Computed values

1. LuPdAl (P-62m, no. 189), orientation-averaged, single crystal, diffuse surface scattering (p = 0): RPBE + a Boltzmann size-effect model (remark: not checked against measurements; its bulk resistivity comes from a calculation that missed its lab check; the phonons aren't converged; the lattice has imaginary phonons at 295 K in one or more functionals) square-wire resistivity at 295 K (5 nm wide) 63.7 μΩ cm, square-wire resistivity at 295 K (10 nm wide) 47.2 μΩ cm, square-wire resistivity at 295 K (20 nm wide) 39.2 μΩ cm, square-wire resistivity at 295 K (50 nm wide) 34.7 μΩ cm
2. *AlI2 + *CuCl → *AlClI2 + *Cu on Al-terminated θ-phase CuAl2(001): harmonic transition-state theory on r²SCAN+rVV10//rev-vdW-DF2 (remark: the same calculation in rev-vdW-DF2 missed its lab check on barriers) log10 of the forward rate constant in s⁻¹ (200 °C, per site at unit coverages) 9.8, log10 of the forward rate constant in s⁻¹ (300 °C, per site at unit coverages) 10.3, log10 of the forward rate constant in s⁻¹ (400 °C, per site at unit coverages) 10.7
3. uncovered (111) face of copper, surface Cu atom (bonded to 9 Cu, and to Hf of the adsorbate; 0.1 Å below the adsorbate-free surface's top heavy atom) beside the adsorbed product of the step HfCl4 → HfCl3* + Cl*, surface coverage 1.14 nm⁻²: RPBE ΔSCF on r²SCAN+rVV10 geometries (remark: its lab check passed, but had no case like this; the product may have lower forms) core-level Cu 2p3/2 binding energy (from the Fermi level, calibrated to one measured line) 933.26 eV, core-level Cu 2p3/2 binding-energy shift (relative to the substrate's own line) 0.45 eV
4. an isolated pair of neutral Si and Ir atoms, lowest electronic state found: scalar-relativistic r²SCAN energy of the next electron configuration found above the lowest (1.1 Å apart) 0.85 eV, energy of the next electron configuration found above the lowest (1.5 Å apart) 0.66 eV, energy of the next electron configuration found above the lowest (1.6 Å apart) 0.23 eV, energy of the next electron configuration found above the lowest (1.8 Å apart) 0.28 eV, energy of the next electron configuration found above the lowest (2 Å apart) 0.51 eV
5. amorphous Ga-Zn oxide (Ga:Zn = 1:2), O atom (of those within 4 Å) whose 1s level changes most at an O vacancy (charge +2): LAK ΔSCF on r²SCAN geometries (remark: not checked against measurements; a learned potential made the glass; most sites include a lasting rearrangement of the glass) scatter (1σ) of the core-level O 1s binding-energy shift (over 7 sites) 0.43 eV
6. ZrO2 in the tetragonal P42/nmc phase with 3.12% scandium and 3.12% niobium substitution on the cation sublattice, cell and ions relaxed to zero stress, single Zr30ScNbO64 SQS cell: PBEsol (remark: the same calculation in r2SCAN+rVV10 missed its lab check) energy relative to the polar Pca21 phase 25.6 meV per formula unit
7. isolated neutral Be–Cs atom pair, lowest electronic state found, positive when Cs carries the partial positive charge: scalar-relativistic r²SCAN dipole moment (0.9 Å apart) 1.39 D, dipole moment (1 Å apart) 1.95 D, dipole moment (1.1 Å apart) 2.54 D, dipole moment (1.2 Å apart) 3.18 D, dipole moment (1.3 Å apart) 3.82 D, dipole moment (1.4 Å apart) 4.41 D
8. Cu2O(100) with 5.6 bridging OH/nm² (model of native copper oxide), tricarbonyl(trimethylenemethane)ruthenium adsorbed on a full inhibitor layer of ethanol (bound by EtOH + OH* → C2H5O* + H2O; 5.6 per nm²), slab cell with a surface area of 1.43 nm²: HSE06-D3(BJ)//r²SCAN+rVV10 (remark: not checked against measurements) molecular adsorption energy (negative if bound) -0.43 eV
9. wurtzite GaN, fluorine–aluminum complex (F_i–Al_Ga), defect charge of -1: r2SCAN (remark: such values missed their lab check, which had only other elements) initial-state Ga 2p binding-energy shift from the perfect crystal (mean over 2 atoms 2.4 Å from the defect's centre) -0.54 eV, initial-state Ga 2p binding-energy shift from the perfect crystal (mean over 2 atoms 2.7 Å from the defect's centre) -0.34 eV, initial-state Ga 2p binding-energy shift from the perfect crystal (mean over 2 atoms 3.4 Å from the defect's centre) -0.46 eV, initial-state Ga 2p binding-energy shift from the perfect crystal (one atom 3.5 Å from the defect's centre) -0.34 eV, initial-state Ga 2p binding-energy shift from the perfect crystal (one atom 3.6 Å from the defect's centre) -0.55 eV
10. c-Si, substitutional sulfur atom (SSi), +1 charge state, S = 1/2, near-C3v symmetry: HSE06 net spin on all the S atoms 0.04 electrons, net spin on all the Si atoms 0.96 electrons
11. amorphous multicomponent oxide with In, Ga and Zn cations in a mole ratio of 1:3:6, O atom (neighbours Ga at 1.88 Å (which has 4 O), Zn at 2.03 Å (4 O), Zn at 2.04 Å (4 O), Zn at 2.08 Å (3 O); 2.91 Å from the defect) at interstitial H (charge -1; as H on metal; nearest metals Zn at 1.7 Å, Zn at 1.7 Å, Zn at 2.9 Å, Ga at 3.0 Å and Zn at 3.3 Å): HSE06 on r²SCAN geometries (remark: such values missed their lab check; a learned potential made the glass; usually not the lowest form at this charge; includes a lasting rearrangement of the glass) quadrupole coupling C_Q of ¹⁷O -2.31 MHz, field-gradient asymmetry η 0.68
12. CuAu-ordered Ga0.5Al0.5As, phosphorus-for-arsenic substitution (PAs), ordered alloy, chemical potentials referenced to the elemental phases: r²SCAN with HSE06 band edges (remark: not checked against measurements) formation energy with Fermi level in mid gap -0.15 eV, most stable charge with Fermi level in mid gap 0.00 e
13. InGaZnO4 (amorphous, low density, 4.75 g/cm³), In atom (bonded to 5 O; 3.12 Å from the defect) at interstitial H (charge +1; as a hydroxyl; nearest metals Zn at 2.3 Å, Zn at 2.4 Å, In at 2.6 Å, Zn at 2.7 Å and Ga at 2.9 Å): r2SCAN (remark: such values missed their lab check, which had only other elements; a learned potential made the glass) quadrupole coupling C_Q of ¹¹⁵In 337 MHz, field-gradient asymmetry η 0.27
14. MoSi2 (I4/mmm, no. 139), aluminum-for-silicon substitution (AlSi): PBEsol on r²SCAN geometries (remark: not checked against measurements; may not be converged with the cell's size) solution energy (against bulk Al and bulk Si) 0.26 eV
15. Mo (Im-3m, no. 229), substitutional Ti on the Mo site at the 1/2⟨111⟩ 71° mixed dislocation, b = 1/2⟨111⟩, line direction ⟨111⟩, slip plane (110), defect spacing of 8.1 Å along the line: PBEsol distance from Ti to its nearest atom (at the core) 2.61 Å, Löwdin charge of Ti (at the core) 0.27 e, distance of its best site from the core's centre 6.1 Å, excess Voronoi volume of its best site in the clean core -2.2 %
16. TiN (Fm-3m), Si migration by the vacancy mechanism, on N's site, paired with a vacancy of N: PBEsol on r²SCAN geometries (remark: not checked against measurements; activation energies built on it missed their lab check) migration barrier (in all three dimensions) 2.64 eV, top of the highest hop in which the guest moves (above the lowest guest-vacancy pair) 2.60 eV
17. isolated neutral Cu–Pt atom pair, lowest electronic state found, relative to the separated-atom limit: scalar-relativistic ωB97M-V (remark: not checked against measurements; lacks spin-orbit coupling, which matters here) interaction energy (1.6 Å apart) 7.754 eV, interaction energy (1.8 Å apart) 1.141 eV, interaction energy (2 Å apart) -1.394 eV, interaction energy (2.2 Å apart) -2.218 eV
18. the aqueous cleavage of the Si-O bond of Si(CH3)-O at a corner of the cage Si4O6, whose other corners bear H (a cluster model of a low-k organosilicate) by HF with H3O⁺, 3 further explicit waters, etchant at 1 mol/L, its parts already together, associative path: ωB97M-V/SMD//B3LYP-D4 (remark: this method missed its lab check) gas-phase electronic part of the Gibbs energy barrier at 25 °C 87.2 kJ/mol, continuum solvation part of the Gibbs energy barrier at 25 °C -77.5 kJ/mol, zero-point part of the Gibbs energy barrier at 25 °C 9.4 kJ/mol, thermal enthalpy part of the Gibbs energy barrier at 25 °C 0.5 kJ/mol, entropic (-TΔS) part of the Gibbs energy barrier at 25 °C 55.3 kJ/mol
19. Br-covered Pt(111) at a coverage of 7.5 Br atoms/nm², starting from the clean surface, reaction 1/2 Br2(g) → Br(surface), A = 0.80 nm² per surface cell: RPBE//r²SCAN+rVV10 (remark: r2SCAN+rVV10 missed its lab check; a rebuilt layer, which a real surface needn't reach; r2SCAN+rVV10's magnetism here may be an artefact) mean reaction energy (from zero up to this coverage) -0.74 eV, mean reaction energy (from 5.0 per nm² up to this coverage) -0.56 eV
20. 2H-MoS2 (P63/mmc), Fe on Mo's site: HSE06 (remark: a charge may not be stable; this method missed its lab check on levels) zero phonon line (hole capture at charge -1) 0.74 eV, relaxation energy (hole capture at charge -1) 0.19 eV, mean phonon energy (hole capture at charge -1) 17 meV, lower bound on the Huang Rhys factor (hole capture at charge -1) 11.1, classical barrier to nonradiative capture (hole capture at charge -1) 0.41 eV, emission peak if radiative (hole capture at charge -1) 0.55 eV
21. wz-Al0.67Sc0.33N with a cation-site Gd concentration of 16.7%, zero external stress, single Al24Sc16Gd8N48 SQS cell, lowest-lying free (unconstrained) switching path found, 48-f.u. cell: r²SCAN+rVV10 (remark: not checked against measurements) switching barrier 44.5 meV per formula unit
22. alpha-SnO (P4/nmm, no. 129), interstitial arsenic atom (As_i), each chemical potential set to the energy per atom of the pure element: r²SCAN+rVV10 with HSE06 band edges (remark: an unsure finite-size correction; a lower state may be missing; not checked against measurements) formation energy with Fermi level in mid gap 2.81 eV, most stable charge with Fermi level in mid gap 0.00 e
23. glassy La2Si2O7, reaction La-O + H2O → La-OH + H-O of one molecule with one La-O bond, 3 typical bonds, averaged: r²SCAN+rVV10 (remark: this method missed its lab check on reaction energies; a learned potential made the glass; the search is unsure in glasses with a metal; many such bonds gave no path; at some sites the attacked bond doesn't fully break) reaction energy (from the free gas and the empty glass, negative if favourable) -0.19 eV
24. dissociation of adsorbed SiHCl into adsorbed SiCl and H on Ir(111): rev-vdW-DF2 (remark: the saddle is mainly another motion than the bond's breaking) Si-H distance in the transition state (breaking bond) 1.52 Å, magnitude of the transition state's imaginary frequency (rigid slab) 68 cm-1, net Bader charge on the adsorbate in the transition state 0.79 e, zero-point correction to the forward barrier -0.02 eV